Relaxed structures from a DFT study of P on Ge's site next to a vacancy of Ge in Ge (Fd-3m)

They can include metastable forms and reference structures, such as a clean host or a free molecule. Learned potentials proposed many of the starting structures, and made any amorphous part.

A periodic cell (Ge214P, charge -3), relaxed in HSE06:
215
Lattice="-16.9712 0.0001 0 -0.0001 16.9732 0 0 0 -16.9735" pbc="T T T"
Ge -4.891 6.424 -16.356
Ge -16.27 0.708 -16.266
Ge -10.605 0.71 -16.265
Ge -4.942 0.704 -16.264
Ge -7.766 3.548 -16.267
Ge -13.45 3.553 -16.257
Ge -2.12 3.559 -16.265
Ge -10.611 6.373 -16.264
Ge -13.472 9.198 -16.263
Ge -7.755 9.195 -16.265
Ge -16.35 11.937 -16.323
Ge -10.607 12.017 -16.266
Ge -13.45 14.838 -16.272
Ge -7.762 14.837 -16.257
Ge -2.118 14.815 -16.263
Ge -16.35 6.479 -16.174
Ge -4.836 11.937 -16.174
Ge -0.994 8.106 -15.139
Ge -3.209 10.321 -15.139
Ge -12.024 2.13 -14.857
Ge -6.351 2.131 -14.853
Ge -0.708 2.133 -14.852
Ge -14.885 4.986 -14.877
Ge -9.183 4.963 -14.853
Ge -3.497 5.024 -14.861
Ge -12.037 7.789 -14.857
Ge -6.291 7.818 -14.861
Ge -9.181 10.608 -14.852
Ge -12.024 13.435 -14.851
Ge -6.329 13.402 -14.877
Ge -14.852 16.263 -14.851
Ge -9.184 16.264 -14.857
Ge -3.526 16.251 -14.857
Ge -14.895 10.615 -14.845
Ge -0.701 13.392 -14.845
Ge -4.931 3.577 -13.47
Ge -7.737 6.384 -13.47
Ge -2.029 6.479 -13.524
Ge -16.349 9.137 -13.522
Ge -4.836 9.286 -13.524
Ge -2.179 11.938 -13.522
Ge -13.437 0.712 -13.44
Ge -7.77 0.71 -13.441
Ge -2.121 0.708 -13.443
Ge -10.605 3.545 -13.441
Ge -16.266 3.557 -13.439
Ge -13.456 6.372 -13.442
Ge -10.607 9.195 -13.443
Ge -13.447 12.012 -13.448
Ge -7.757 12.021 -13.439
Ge -16.275 14.84 -13.448
Ge -4.944 14.832 -13.442
Ge -10.603 14.851 -13.44
Ge -0.733 4.986 -12.059
Ge -14.886 7.808 -12.059
Ge -3.531 7.784 -12.076
Ge -6.328 10.583 -12.059
Ge -0.701 10.615 -12.068
Ge -3.508 13.401 -12.059
Ge -14.856 2.13 -12.03
Ge -9.189 2.125 -12.028
Ge -3.532 2.142 -12.04
Ge -12.028 4.962 -12.033
Ge -6.352 4.963 -12.029
Ge -9.173 7.783 -12.04
Ge -12.024 10.61 -12.025
Ge -14.852 13.435 -12.026
Ge -9.185 13.431 -12.03
Ge -12.021 16.266 -12.026
Ge -6.353 16.259 -12.033
Ge -0.706 16.263 -12.025
Ge -16.267 0.711 -10.61
Ge -10.605 0.709 -10.611
Ge -4.943 0.712 -10.621
Ge -13.439 3.543 -10.612
Ge -7.771 3.544 -10.617
Ge -2.112 3.553 -10.623
Ge -16.269 6.372 -10.628
Ge -10.603 6.372 -10.621
Ge -4.929 6.386 -10.627
Ge -13.45 9.189 -10.622
Ge -7.761 9.203 -10.623
Ge -2.118 9.198 -10.645
Ge -16.275 12.012 -10.62
Ge -10.603 12.02 -10.61
Ge -4.944 12.018 -10.628
Ge -13.438 14.85 -10.611
Ge -7.772 14.849 -10.612
Ge -2.127 14.838 -10.622
Ge -12.024 2.125 -9.197
Ge -6.359 2.122 -9.201
Ge -0.712 2.13 -9.197
Ge -14.859 4.962 -9.201
Ge -9.192 4.955 -9.201
Ge -3.534 4.958 -9.203
Ge -12.025 7.785 -9.198
Ge -6.357 7.781 -9.203
Ge -0.712 7.789 -9.209
Ge -14.852 10.61 -9.197
Ge -9.184 10.603 -9.197
Ge -3.526 10.603 -9.209
Ge -12.021 13.435 -9.194
Ge -6.353 13.428 -9.201
Ge -0.706 13.435 -9.197
Ge -14.853 16.266 -9.194
Ge -9.19 16.264 -9.197
Ge -3.53 16.262 -9.198
Ge -13.438 0.709 -7.778
Ge -7.774 0.706 -7.781
Ge -2.12 0.71 -7.778
Ge -16.268 3.545 -7.777
Ge -10.609 3.541 -7.781
Ge -4.944 3.539 -7.786
Ge -13.448 6.372 -7.775
Ge -7.776 6.371 -7.786
Ge -2.119 6.373 -7.783
Ge -16.27 9.195 -7.779
Ge -10.605 9.196 -7.778
Ge -4.942 9.196 -7.783
Ge -13.437 12.02 -7.776
Ge -7.77 12.019 -7.777
Ge -2.121 12.017 -7.779
Ge -10.605 14.849 -7.778
Ge -4.943 14.839 -7.775
Ge -16.267 14.851 -7.776
Ge -14.855 2.125 -6.362
Ge -9.194 2.121 -6.366
Ge -3.534 2.128 -6.36
Ge -6.366 4.949 -6.373
Ge -12.028 4.955 -6.365
Ge -0.708 4.963 -6.356
Ge -9.187 7.781 -6.36
Ge -3.529 7.786 -6.359
Ge -12.024 10.603 -6.357
Ge -6.352 10.607 -6.356
Ge -0.708 10.608 -6.354
Ge -14.856 13.431 -6.357
Ge -9.189 13.432 -6.362
Ge -12.024 16.264 -6.362
Ge -6.36 16.259 -6.365
Ge -0.712 16.264 -6.357
Ge -14.867 7.783 -6.345
Ge -3.532 13.42 -6.345
Ge -7.779 3.536 -4.951
Ge -4.953 6.362 -4.957
Ge -16.268 0.71 -4.942
Ge -10.608 0.706 -4.946
Ge -4.944 0.701 -4.948
Ge -13.445 3.544 -4.943
Ge -2.122 3.548 -4.939
Ge -16.297 6.384 -4.91
Ge -10.613 6.371 -4.948
Ge -13.45 9.203 -4.934
Ge -7.766 9.193 -4.939
Ge -2.12 9.195 -4.927
Ge -16.266 12.021 -4.93
Ge -10.605 12.019 -4.942
Ge -4.932 11.99 -4.91
Ge -13.439 14.849 -4.944
Ge -7.771 14.843 -4.943
Ge -2.112 14.837 -4.934
Ge -12.028 2.122 -3.532
Ge -6.366 2.114 -3.538
Ge -0.708 2.132 -3.524
Ge -9.2 4.949 -3.538
Ge -14.856 4.963 -3.524
Ge -3.544 4.965 -3.522
Ge -12.03 7.782 -3.529
Ge -6.35 7.771 -3.522
Ge -0.717 7.818 -3.463
Ge -14.885 10.583 -3.501
Ge -9.183 10.607 -3.524
Ge -3.497 10.599 -3.463
Ge -12.028 13.428 -3.525
Ge -6.352 13.431 -3.524
Ge -0.733 13.402 -3.501
Ge -14.859 16.26 -3.525
Ge -9.192 16.26 -3.532
Ge -3.534 16.258 -3.529
Ge -13.448 0.712 -2.115
Ge -7.776 0.702 -2.116
Ge -2.119 0.704 -2.114
Ge -10.613 3.539 -2.116
Ge -4.953 3.53 -2.125
Ge -16.296 3.577 -2.103
Ge -13.454 6.386 -2.101
Ge -7.785 6.362 -2.125
Ge -2.211 6.424 -2.062
Ge -4.891 9.104 -2.062
Ge -10.61 9.196 -2.114
Ge -13.456 12.018 -2.115
Ge -7.737 11.99 -2.103
Ge -16.269 14.832 -2.115
Ge -10.602 14.839 -2.115
Ge -4.929 14.833 -2.101
Ge -16.35 9.287 -2.008
Ge -2.029 11.937 -2.008
Ge -14.867 2.142 -0.704
Ge -9.187 2.127 -0.706
Ge -3.529 2.128 -0.701
Ge -12.03 4.958 -0.706
Ge -6.351 4.964 -0.716
Ge -0.717 5.024 -0.669
Ge -14.903 7.784 -0.703
Ge -9.186 7.786 -0.701
Ge -12.037 10.604 -0.698
Ge -6.291 10.599 -0.669
Ge -14.887 13.401 -0.679
Ge -9.173 13.42 -0.704
Ge -3.531 13.384 -0.703
Ge -12.025 16.262 -0.702
Ge -6.357 16.257 -0.706
Ge -0.712 16.251 -0.698
P -3.459 7.857 -0.63
Ge -0.995 10.32 -0.383

A periodic cell (Ge214P, charge -1), relaxed in HSE06:
215
Lattice="-16.9712 0.0001 0 -0.0001 16.9732 0 0 0 -16.9735" pbc="T T T"
Ge -16.261 0.709 -16.258
Ge -10.593 0.698 -16.255
Ge -13.43 3.527 -16.271
Ge -7.768 3.53 -16.253
Ge -2.11 3.524 -16.256
Ge -16.258 6.355 -16.288
Ge -10.6 6.363 -16.264
Ge -13.427 9.195 -16.275
Ge -7.768 9.2 -16.259
Ge -16.259 12.028 -16.265
Ge -10.595 12.029 -16.265
Ge -13.437 14.858 -16.265
Ge -4.927 0.681 -16.229
Ge -4.94 6.363 -16.25
Ge -2.111 9.212 -16.248
Ge -4.927 12.039 -16.235
Ge -7.715 14.845 -16.203
Ge -2.105 14.845 -16.235
Ge -14.84 4.953 -14.861
Ge -12.008 7.786 -14.853
Ge -0.701 7.759 -14.867
Ge -14.841 10.603 -14.861
Ge -12.017 13.44 -14.856
Ge -12.015 2.114 -14.848
Ge -6.348 2.11 -14.837
Ge -0.706 2.109 -14.829
Ge -9.183 4.949 -14.844
Ge -3.531 4.929 -14.835
Ge -6.352 7.787 -14.841
Ge -9.172 10.624 -14.845
Ge -3.513 10.638 -14.812
Ge -0.665 13.445 -14.824
Ge -14.86 16.255 -14.842
Ge -9.164 16.262 -14.826
Ge -3.482 16.272 -14.787
Ge -6.247 13.461 -14.736
Ge -16.239 9.153 -13.463
Ge -2.014 0.641 -13.357
Ge -13.444 0.708 -13.441
Ge -7.725 0.684 -13.4
Ge -16.254 3.54 -13.448
Ge -10.59 3.522 -13.433
Ge -4.931 3.499 -13.403
Ge -13.414 6.355 -13.444
Ge -7.766 6.365 -13.429
Ge -2.118 6.359 -13.437
Ge -10.592 9.203 -13.435
Ge -4.935 9.206 -13.424
Ge -13.437 12.028 -13.442
Ge -7.746 12.037 -13.419
Ge -2.081 12.053 -13.38
Ge -16.318 14.934 -13.384
Ge -10.604 14.851 -13.432
Ge -4.733 14.828 -13.24
Ge -0.671 10.561 -12.059
Ge -14.878 13.445 -12.065
Ge -14.874 2.108 -12.024
Ge -9.175 2.102 -12.014
Ge -3.497 2.062 -12.002
Ge -12.009 4.939 -12.022
Ge -6.355 4.939 -12.018
Ge -0.705 4.942 -12.026
Ge -14.834 7.759 -12.029
Ge -9.177 7.79 -12.017
Ge -3.528 7.776 -12.018
Ge -12.02 10.615 -12.028
Ge -6.327 10.635 -12.003
Ge -9.183 13.443 -12.017
Ge -6.283 16.247 -11.962
Ge -12.034 16.26 -12.024
Ge -0.944 15.99 -11.79
Ge -3.153 13.502 -11.674
Ge -16.346 0.64 -10.716
Ge -10.611 0.696 -10.61
Ge -13.446 3.524 -10.62
Ge -7.774 3.53 -10.602
Ge -2.122 3.529 -10.608
Ge -16.265 6.359 -10.612
Ge -10.607 6.374 -10.609
Ge -4.95 6.363 -10.606
Ge -13.454 9.212 -10.619
Ge -7.759 9.212 -10.6
Ge -2.119 9.201 -10.611
Ge -10.607 12.03 -10.609
Ge -16.321 12.053 -10.649
Ge -4.868 12.054 -10.602
Ge -13.467 14.845 -10.625
Ge -7.761 14.849 -10.598
Ge -4.895 0.682 -10.492
Ge -1.056 13.5 -9.575
Ge -12.042 2.104 -9.202
Ge -6.363 2.13 -9.164
Ge -0.729 2.062 -9.232
Ge -14.866 4.929 -9.199
Ge -9.206 4.942 -9.191
Ge -3.536 4.948 -9.194
Ge -12.035 7.793 -9.2
Ge -6.376 7.765 -9.189
Ge -0.712 7.776 -9.202
Ge -14.89 10.638 -9.216
Ge -9.179 10.63 -9.193
Ge -3.563 10.571 -9.167
Ge -12.036 13.447 -9.209
Ge -6.31 13.462 -9.197
P -3.485 16.206 -9.245
Ge -14.915 16.272 -9.248
Ge -9.19 16.264 -9.193
Ge -16.461 14.827 -7.996
Ge -2.127 12.053 -7.86
Ge -13.474 0.681 -7.803
Ge -7.795 0.719 -7.769
Ge -2.238 0.682 -7.834
Ge -16.299 3.499 -7.799
Ge -10.63 3.526 -7.784
Ge -4.967 3.564 -7.763
Ge -13.452 6.363 -7.79
Ge -7.801 6.364 -7.774
Ge -2.124 6.363 -7.78
Ge -16.277 9.205 -7.794
Ge -10.614 9.214 -7.786
Ge -4.967 9.16 -7.763
Ge -13.467 12.039 -7.803
Ge -7.75 12.05 -7.782
Ge -10.614 14.85 -7.786
Ge -4.915 14.964 -7.814
Ge -14.965 13.461 -6.482
Ge -14.865 2.11 -6.382
Ge -9.213 2.125 -6.359
Ge -3.566 2.13 -6.366
Ge -0.712 4.939 -6.375
Ge -12.035 4.952 -6.371
Ge -14.86 7.786 -6.377
Ge -9.206 7.792 -6.364
Ge -3.54 7.765 -6.353
Ge -12.041 10.627 -6.376
Ge -6.365 10.609 -6.365
Ge -0.726 10.634 -6.402
Ge -9.19 13.443 -6.37
Ge -3.533 13.462 -6.42
Ge -0.768 16.247 -6.446
Ge -12.043 16.262 -6.382
Ge -6.37 16.29 -6.359
Ge -6.382 4.966 -6.347
Ge -16.301 0.684 -5.004
Ge -10.625 0.7 -4.952
Ge -13.449 3.53 -4.961
Ge -2.128 3.531 -4.955
Ge -16.272 6.365 -4.963
Ge -10.615 6.366 -4.954
Ge -13.443 9.2 -4.961
Ge -2.13 9.211 -4.969
Ge -16.283 12.037 -4.983
Ge -10.613 12.03 -4.959
Ge -4.948 12.05 -4.979
Ge -13.499 14.845 -5.015
Ge -2.132 14.849 -4.968
Ge -7.776 14.856 -4.953
Ge -4.96 0.719 -4.934
Ge -7.788 3.533 -4.941
Ge -4.956 6.364 -4.929
Ge -7.783 9.202 -4.946
Ge -0.716 2.102 -3.554
Ge -0.713 7.79 -3.552
Ge -14.857 10.624 -3.557
Ge -12.046 13.447 -3.567
Ge -14.876 16.262 -3.565
Ge -12.031 2.121 -3.539
Ge -6.371 2.125 -3.516
Ge -14.857 4.949 -3.546
Ge -3.539 4.943 -3.523
Ge -9.198 4.955 -3.531
Ge -12.026 7.784 -3.541
Ge -6.365 7.792 -3.523
Ge -9.197 10.618 -3.532
Ge -3.537 10.63 -3.55
Ge -6.359 13.443 -3.539
Ge -0.714 13.443 -3.546
Ge -9.192 16.268 -3.537
Ge -3.537 16.264 -3.539
Ge -13.446 0.698 -2.136
Ge -7.778 0.7 -2.104
Ge -2.12 0.696 -2.118
Ge -16.268 3.522 -2.139
Ge -10.609 3.533 -2.12
Ge -4.946 3.526 -2.099
Ge -13.438 6.363 -2.129
Ge -7.775 6.366 -2.114
Ge -2.121 6.374 -2.122
Ge -16.267 9.203 -2.136
Ge -10.606 9.195 -2.123
Ge -4.944 9.214 -2.115
Ge -13.437 12.029 -2.134
Ge -7.77 12.03 -2.116
Ge -2.121 12.03 -2.122
Ge -16.269 14.851 -2.125
Ge -10.604 14.851 -2.125
Ge -4.943 14.85 -2.115
Ge -14.854 2.114 -0.714
Ge -9.19 2.121 -0.697
Ge -3.528 2.104 -0.687
Ge -0.708 4.939 -0.72
Ge -12.021 4.951 -0.708
Ge -6.358 4.952 -0.694
Ge -14.848 7.786 -0.721
Ge -9.188 7.784 -0.702
Ge -3.53 7.793 -0.694
Ge -12.014 10.616 -0.714
Ge -6.353 10.627 -0.687
Ge -0.702 10.615 -0.709
Ge -14.845 13.44 -0.711
Ge -9.162 13.447 -0.682
Ge -3.521 13.447 -0.693
Ge -12.018 16.265 -0.71
Ge -6.348 16.262 -0.686
Ge -0.706 16.26 -0.695

A periodic cell (Ge214P, net moment 1 μB), relaxed in HSE06:
215
Lattice="-16.9712 0.0001 0 -0.0001 16.9732 0 0 0 -16.9735" pbc="T T T"
Ge -16.556 11.941 -16.633
Ge -16.269 0.711 -16.273
Ge -10.618 0.695 -16.269
Ge -4.957 0.715 -16.263
Ge -7.79 3.539 -16.261
Ge -2.126 3.536 -16.262
Ge -13.454 3.555 -16.267
Ge -16.306 6.409 -16.278
Ge -10.622 6.379 -16.27
Ge -13.473 9.203 -16.291
Ge -7.776 9.195 -16.263
P -2.068 9.239 -16.319
Ge -10.615 12.017 -16.276
Ge -4.894 11.988 -16.27
Ge -13.466 14.832 -16.281
Ge -7.761 14.829 -16.265
Ge -4.958 6.35 -16.229
Ge -2.138 14.878 -16.249
Ge -15.024 10.629 -15.037
Ge -12.036 2.123 -14.859
Ge -0.71 2.122 -14.852
Ge -14.881 4.981 -14.861
Ge -9.213 4.954 -14.852
Ge -12.046 7.797 -14.862
Ge -0.833 7.802 -14.89
Ge -3.498 10.489 -14.89
Ge -9.197 10.609 -14.856
Ge -12.047 13.424 -14.872
Ge -6.332 13.408 -14.856
Ge -0.714 13.388 -14.942
Ge -9.196 16.246 -14.858
Ge -14.862 16.258 -14.865
Ge -6.383 2.116 -14.846
Ge -3.555 4.921 -14.832
Ge -6.385 7.765 -14.837
Ge -3.549 16.287 -14.839
Ge -16.324 9.208 -13.509
Ge -13.536 12.007 -13.538
Ge -2.118 11.988 -13.493
Ge -16.277 14.816 -13.483
Ge -13.445 0.701 -13.445
Ge -7.791 0.693 -13.435
Ge -2.125 0.714 -13.43
Ge -16.272 3.544 -13.442
Ge -10.621 3.533 -13.44
Ge -4.968 3.515 -13.419
Ge -2.158 6.35 -13.429
Ge -13.45 6.375 -13.447
Ge -7.801 6.358 -13.426
Ge -10.622 9.199 -13.447
Ge -4.956 9.164 -13.431
Ge -7.773 12.016 -13.443
Ge -10.622 14.835 -13.447
Ge -4.949 14.847 -13.438
Ge -14.886 7.8 -12.07
Ge -12.078 10.613 -12.079
Ge -14.867 13.425 -12.05
Ge -3.531 13.408 -12.055
Ge -14.858 2.122 -12.032
Ge -9.2 2.119 -12.025
Ge -3.541 2.116 -12.004
Ge -6.375 4.949 -12.012
Ge -12.034 4.955 -12.029
Ge -0.715 4.953 -12.024
Ge -9.21 7.784 -12.019
Ge -3.55 7.765 -12.002
Ge -6.36 10.602 -12.027
Ge -0.717 10.608 -12.036
Ge -9.195 13.429 -12.032
Ge -0.715 16.241 -12.049
Ge -12.027 16.261 -12.033
Ge -6.368 16.256 -12.019
Ge -16.27 0.695 -10.627
Ge -10.612 0.703 -10.612
Ge -4.952 0.693 -10.596
Ge -13.444 3.537 -10.614
Ge -7.785 3.53 -10.602
Ge -2.127 3.539 -10.597
Ge -16.275 6.382 -10.624
Ge -10.619 6.365 -10.607
Ge -4.961 6.358 -10.586
Ge -13.461 9.198 -10.635
Ge -7.779 9.191 -10.608
Ge -2.125 9.195 -10.611
Ge -16.271 12.018 -10.618
Ge -10.628 12.015 -10.637
Ge -4.944 12.016 -10.614
Ge -13.441 14.841 -10.628
Ge -7.781 14.842 -10.605
Ge -2.123 14.829 -10.625
Ge -12.024 2.125 -9.2
Ge -6.362 2.119 -9.187
Ge -0.708 2.112 -9.194
Ge -14.856 4.966 -9.208
Ge -9.196 4.953 -9.19
Ge -3.535 4.954 -9.173
Ge -12.035 7.79 -9.205
Ge -6.368 7.784 -9.177
Ge -0.709 7.788 -9.192
Ge -14.854 10.611 -9.199
Ge -9.191 10.61 -9.196
Ge -3.531 10.609 -9.189
Ge -12.02 13.434 -9.208
Ge -6.355 13.429 -9.192
Ge -0.707 13.432 -9.196
Ge -3.529 16.246 -9.19
Ge -14.852 16.262 -9.209
Ge -9.191 16.265 -9.196
Ge -13.434 0.706 -7.791
Ge -7.775 0.703 -7.775
Ge -2.119 0.695 -7.768
Ge -16.266 3.55 -7.788
Ge -10.608 3.536 -7.779
Ge -4.948 3.533 -7.765
Ge -13.441 6.372 -7.782
Ge -7.78 6.365 -7.768
Ge -2.118 6.379 -7.764
Ge -16.266 9.202 -7.775
Ge -10.606 9.195 -7.78
Ge -4.94 9.199 -7.765
Ge -13.431 12.024 -7.788
Ge -7.749 12.015 -7.758
Ge -2.112 12.017 -7.771
Ge -10.6 14.847 -7.786
Ge -4.941 14.835 -7.764
Ge -16.261 14.852 -7.787
Ge -14.846 2.135 -6.383
Ge -9.187 2.125 -6.363
Ge -12.018 4.961 -6.368
Ge -6.358 4.955 -6.352
Ge -0.706 4.964 -6.352
Ge -14.854 7.786 -6.359
Ge -9.182 7.79 -6.352
Ge -12.021 10.613 -6.365
Ge -14.839 13.446 -6.376
Ge -9.179 13.434 -6.366
Ge -12.012 16.27 -6.375
Ge -6.354 16.261 -6.36
Ge -0.696 16.253 -6.351
Ge -3.528 2.123 -6.35
Ge -3.526 7.797 -6.34
Ge -6.308 10.613 -6.308
Ge -0.694 10.616 -6.346
Ge -3.516 13.424 -6.339
Ge -16.259 0.728 -4.965
Ge -10.595 0.706 -4.952
Ge -13.429 3.539 -4.957
Ge -10.598 12.024 -4.955
Ge -13.426 14.862 -4.961
Ge -4.942 0.701 -4.941
Ge -7.773 3.537 -4.942
Ge -2.12 3.555 -4.932
Ge -16.26 6.381 -4.927
Ge -10.604 6.372 -4.945
Ge -4.94 6.375 -4.936
Ge -13.439 9.197 -4.947
Ge -7.751 9.198 -4.925
Ge -2.097 9.203 -4.913
Ge -16.241 12.043 -4.949
Ge -7.759 14.841 -4.945
Ge -2.107 14.832 -4.92
Ge -4.849 12.007 -4.85
Ge -14.825 16.309 -3.561
Ge -12.003 2.135 -3.54
Ge -6.355 2.122 -3.528
Ge -0.706 2.126 -3.536
Ge -14.848 4.949 -3.538
Ge -9.179 4.966 -3.53
Ge -3.527 4.981 -3.505
Ge -12.027 7.786 -3.532
Ge -6.317 7.8 -3.5
Ge -0.677 7.825 -3.482
Ge -14.862 10.61 -3.524
Ge -9.187 10.611 -3.532
Ge -12.01 13.446 -3.547
Ge -6.337 13.425 -3.519
Ge -0.672 13.423 -3.489
Ge -9.177 16.262 -3.534
Ge -3.522 16.258 -3.524
Ge -3.351 10.629 -3.361
Ge -16.227 14.9 -2.158
Ge -13.421 0.728 -2.126
Ge -7.76 0.695 -2.115
Ge -2.115 0.711 -2.116
Ge -16.265 3.539 -2.121
Ge -10.598 3.55 -2.119
Ge -4.945 3.544 -2.114
Ge -13.459 6.381 -2.126
Ge -7.762 6.382 -2.111
Ge -2.11 6.409 -2.08
Ge -10.611 9.202 -2.12
Ge -4.878 9.208 -2.062
Ge -13.437 12.043 -2.144
Ge -7.769 12.018 -2.115
Ge -4.904 14.815 -2.108
Ge -10.599 14.852 -2.125
Ge -16.358 9.356 -2.028
Ge -1.754 11.941 -1.83
Ge -14.85 2.126 -0.709
Ge -9.192 2.113 -0.706
Ge -3.536 2.122 -0.704
Ge -12.034 4.964 -0.709
Ge -6.363 4.953 -0.699
Ge -0.71 4.95 -0.704
Ge -14.904 7.826 -0.737
Ge -9.195 7.788 -0.706
Ge -12.04 10.616 -0.72
Ge -6.351 10.608 -0.697
Ge -14.897 13.423 -0.742
Ge -9.19 13.432 -0.708
Ge -3.445 13.388 -0.7
Ge -6.338 16.241 -0.7
Ge -12.036 16.253 -0.718
Ge -0.702 16.261 -0.712
Ge -3.497 7.802 -0.582
